substitutional Ti on Si sites at the (113) twin boundary of C54-TiSi₂, one antisite atom per 0.72 nm², with a the shortest axis and c the longest; RPBE (remark: not checked against measurements); ΔE_seg for the lowest-energy segregation site, bulk TiSi₂ substitutional reference (negative = attractive) -1.69 eV